| Crystal | Symmetry | System | Functional | Remark | Substitution energy [eV] |
|---|---|---|---|---|---|
| Lu3Au3Sb4 | I-43d | P substituting for Sb, 1 in 16 | GAM | - | 0.41 |
| rock-salt aluminum nitride | - | Ge replacing N (Ge_N), 1 out of 27 | DFT-r2SCAN | - | 12.17 |
| PtSSe | - | I replacing Se (I_Se) in a sheet, 1 out of 12 | PBEsol+SOC | doubtful: it includes the strain energy of another functional's geometry | 1.06 |
| Mg3TiZn8 | P3m1 | Cd substituting for Mg (next to 4 Mg and 12 Zn), 1 in 9 | PET-MAD-S 1.6 (machine-learned potential) | - | 0.31 |
| YCuSi | P63/mmc | Al substituting for Si, 1 in 8 | r2SCAN+SOC | doubtful: it includes the strain energy of another functional's geometry | 1.12 |
| NbO₆Pb₂Zr | R3m | Ag replacing Pb (Ag_Pb) (site 1 of 2), 1 out of 8 | BEEF-vdW | doubtful: it includes the strain energy of another functional's geometry | 0.01 |
| AlRu₂Si | P4/mmm | Fe replacing Ru (Fe_Ru), 1 out of 16 | r2SCAN+rVV10 | - | 1.20 |
| wurtz-kesterite CoLi₂S₄Sn | - | Sb replacing Co (Sb_Co), 1 out of 4 | vdW-DF2 | doubtful: it includes the strain energy of another functional's geometry | 1.34 |
| Al₄As₅In₃Sb₂ | Cm | Pb replacing In (Pb_In) (site 2 of 3), 1 out of 9 | DFT-HSE06 | doubtful: it includes the strain energy of another functional's geometry | 1.63 |
| 4H-SnS2 | P63mc | B substituting for Sn, 1 in 8 | MACE-MPA-0 (machine-learned potential) | doubtful: it includes the strain energy of another functional's geometry | 2.53 |
| In₂MnS₂Se₂ | Cm | Cu replacing Mn (Cu_Mn), 1 out of 4 | vdW-DF2 | doubtful: it includes the strain energy of another functional's geometry | 1.10 |
| Ge₃Y₅ | P6₃/mcm | La replacing Y (La_Y) (8-fold site), 1 out of 20 | optB88-vdW | doubtful: it includes the strain energy of another functional's geometry | 0.53 |
| Al₃Ru₂ | I4/mmm | Li replacing Al (Li_Al) (next to 6 Al and 8 Ru), 1 out of 15 | DFT-r2SCAN | - | 2.32 |
| ZrRu3C | Pm-3m | Mo substituting for Zr, 1 in 8 | MACE-MPA-0 (machine-learned potential) | - | 2.82 |
| RhCo8S8 | I4/mmm | Sn substituting for Co, 1 in 16 | DFT-HSE06 | doubtful: the cell isn't fully relaxed | 2.03 |
| potassium hexafluorotechnetate(IV) | P3̄ | Ba replacing K (Ba_K), 1 out of 6 | DFT-PBEsol | - | -2.67 |
| Cd₂MgS₇Zn₄ | Cm | As replacing S (As_S) (site 6 of 7), 1 out of 14 | rVV10 | doubtful: it includes the strain energy of another functional's geometry | 2.71 |
| Ga₂GeSiSr₃ | C2 | As replacing Ge (As_Ge), 1 out of 5 | DFT-HSE06 | - | -0.72 |
| Li3CuCl4 | R3m | O substituting for Cl (site 4 of 4), 1 in 16 | DFT-PBEsol | - | 0.72 |
| PdSe₃Sn | - | Bi replacing Se (Bi_Se) (next to 3 Pd) in a sheet, 1 out of 12 | DFT-PBEsol | - | 0.49 |
| Ba₃NiO₄ | R3̄c | Cr replacing Ni (Cr_Ni), 1 out of 4 | DFT-r2SCAN | doubtful: two programs disagree under PBEsol | -1.30 |
| Nb₅Se₄ | I4/m | Ta replacing Nb (Ta_Nb) (12-fold site), 1 out of 15 | optB88-vdW | doubtful: it includes the strain energy of another functional's geometry | 0.21 |
| Al₅MoRhW | P4/mmm | Si replacing Al (Si_Al) (next to 6 Al, 2 Mo, 2 Rh and 2 W), 1 out of 20 | DFT-HSE06 | doubtful: the cell isn't fully relaxed | -1.40 |
| ordered BeS₀.₅Se₀.₅ | I4̄2d | Sb replacing S (Sb_S), 1 out of 8 | DFT (LDA) | doubtful: it includes the strain energy of another functional's geometry | 4.05 |
| Ca₂Co₃O₈ | C2/m | Cl replacing O (Cl_O) (site 1 of 3), 1 out of 16 | DFT-HSE06 | doubtful: the cells may be in different spin or electronic states, so their differences needn't come from the stated change | 0.69 |
| delafossite silver aluminate | R3̄m | Ru replacing Al (Ru_Al), 1 out of 7 | DFT-HSE06 | - | 5.57 |
| Ba₂LaO₆Ta | R3̄ | Ac replacing Ba (Ac_Ba), 1 out of 8 | MACE-MPA-0 (machine-learned potential) | - | -0.52 |
| CGa₂Mo₂ | P6₃/mmc | Pd replacing Mo (Pd_Mo), 1 out of 16 | DFT-HSE06 | - | 0.49 |
| Y₃Zn | P4/mmm | Cd replacing Zn (Cd_Zn), 1 out of 8 | DFT-PBEsol | - | 0.10 |
| orthorhombic antimony trisulfide | - | B replacing Sb (B_Sb) (3-fold site), 1 out of 24 | SevenNet-0 (machine-learned potential) | doubtful: it includes the strain energy of another functional's geometry | 0.07 |
| anticotunnite magnesium silicide | - | Sb replacing Si (Sb_Si), 1 out of 16 | r2SCAN+SOC | doubtful: it includes the strain energy of another functional's geometry | -0.78 |
| ordered Cd₀.₅Zn₀.₅Se₀.₂₅Te₀.₇₅ | C2 | Sb replacing Te (Sb_Te) (site 1 of 2), 1 out of 12 | DFT-r2SCAN | - | 1.83 |